Computed values

Crystal & Symmetry & Case & Functional & Result \\
\hline
LuPd2Cd & P4/mmm & - & DFT-r2SCAN & volume per atom 18.3 Å³/atom \\
Ag$_4$TeSe$_3$S$_4$ & P1 & - & DFT-r2SCAN & E$_{form}$ -0.03 eV/atom \\
BiI$_2$Br & C2/m & - & r²SCAN+rVV10 & Fröhlich electron–LO-phonon coupling constant α for the conduction band 2.88; binding energy of the large electron polaron 41.2 meV; Fröhlich coupling constant for holes 5.91; ⟨ħω_LO⟩ 14 meV; zero-frequency permittivity ε(0) used in polaron modelling 46.9 \\
NiSiTe & F-43m & wavelength: 633, thickness: 10 & DFT-PBEsol & yellowness (b*) 11; chroma in the L*a*b* color space 11; solar-weighted absorptance of a planar surface 35 %; visible light transmission (VLT) at 10 nm film thickness 16 %; hyperbolic window width ΔE 0.00 eV; difference in %R between polarizations (λ = 633 nm) 0 points \\